PBEsol gives the (101̄0) face of Sc₃As₂S in No. 164 (6.5-Å-thick slab) a computed bandgap energy of 0.00 eV. HISS gives the (110) face of Ti₅Zn₄Al in No. 123 (7.9-Å-thick slab) a computed bandgap energy of 0.00 eV. r2SCAN gives the (101̄0) face of Ti₂Rh₃Cu in No. 164 (7.4-Å-thick slab) a computed bandgap energy of 0.00 eV. r2SCAN+SOC predicts that the (010) face of Ba₂Zn₂Al in No. 12 (7.4-Å-thick slab) has a computed bandgap energy of 0.00 eV. HISS predicts that the (110) surface of NbRh4Al5 in P4/mmm (4.2 Å film) has a computed bandgap energy of 0.00 eV. HSE06 gives a thin film exposing the (100) face of LaPdGaAl₂ (~9 Å thick ({100} of the parent tetragonal lattice)) a computed bandgap energy of 0.00 eV. HSE06 gives Zr2CoGa in P21/m a computed bandgap energy of 0.00 eV. BEEF-vdW predicts that YPd₆Sb in No. 123 has a computed bandgap energy of 0.00 eV. HSE06 predicts that Mg4SnS3Te2 in Cm has a computed bandgap energy of 1.14 eV. r2SCAN gives Zr₄Au₄AlGa₃ in No. 215 a computed bandgap energy of 0.83 eV. optB88-vdW predicts that the (112̄0) face of TaVMoC₂ in No. 160 (7.6-Å-thick slab) has a computed bandgap energy of 0.00 eV. PBEsol predicts that chalcopyrite CuBSe₂ has a computed bandgap energy of 1.36 eV. r2SCAN gives the (100) face of CrB-type LaGa in No. 63 (6.7-Å-thick slab) a computed bandgap energy of 0.00 eV. HSE06 predicts that the (010) face of LuBiO₄ in No. 13 (10.8-Å-thick slab) (remark: doubtful: the cells may differ in a second way, such as a distortion that only some of them made, so their differences needn't come from the stated change) has a computed bandgap energy of 2.63 eV. GW (G0W0@PBEsol) predicts that K2PbGe2Se4 in C2/m has a computed bandgap energy of 1.27 eV. HSE06 gives Ga₂GeTe in No. 122 a computed bandgap energy of 0.95 eV. OFR2 gives Zr2AlN in R-3m a computed bandgap energy of 0.00 eV. r2SCAN+rVV10 gives IrCu₆ in No. 2 a computed bandgap energy of 0.00 eV. r2SCAN+SOC gives the (010) face of Zr₄TiZn in No. 65 (12.9-Å-thick slab) a computed bandgap energy of 0.00 eV. HSE06 gives BaAuIn₂Si in No. 107 a computed bandgap energy of 0.00 eV. HSE06 predicts that the (100) face of Ga₅As₄Sb in No. 119 (4.1-Å-thick slab) has a computed bandgap energy of 1.66 eV. r2SCAN predicts that the (110) face of FeCr₂Se₄ in No. 12 (6.8-Å-thick slab) has a computed bandgap energy of 0.00 eV. TPSS predicts that Pb₂CdSeTe₂ in No. 12 has a computed bandgap energy of 0.31 eV. HSE06 gives Ir₄Al₂InSn₃ in No. 6 a computed bandgap energy of 0.00 eV. HSE06 predicts that GaAlAs2 in P-3m1 has a computed bandgap energy of 0.00 eV. N12-SX gives ScTe₃ in No. 63 a computed bandgap energy of 0.00 eV. r2SCAN predicts that Pt3Au2Cu2 in P-1 has a computed bandgap energy of 0.00 eV. PBEsol gives GdTlTe₂ in No. 166 a computed bandgap energy of 0.00 eV. HSE06 predicts that the (110) face of BaSiF₆ in No. 225 (12.1-Å-thick slab) has a computed bandgap energy of 7.02 eV. N12 gives CsNa3La2Ru2O12 in P-4m2 a computed bandgap energy of 0.00 eV. PBE0 predicts that HfZr₃O₈ in No. 21 has a computed bandgap energy of 6.40 eV. HSE06 predicts that the (11-20) surface of ZrFeSb in P63mc (10.8 Å film) has a computed bandgap energy of 0.00 eV.